{"formula": "α-quartz SiO2(0001) with 9.7 geminal silanols per nm², then modified (OH replaced by Cl: 0.7 per nm²)", "case": "recoil ejection of Cl from the surface, topmost Cl, bonded to 1 surface Si atom, initial velocity along the outward normal, 1.44 nm² supercell, T = 0 K", "xc": "r²SCAN", "Cl–Si bond length to the surface before the recoil [Å]": 2.05, "atoms-in-molecules (AIM) charge on the kicked Cl before the impulse [e]": -0.74, "pre-recoil average Bader net charge of the silicon atoms bonded to it [e]": 3.16}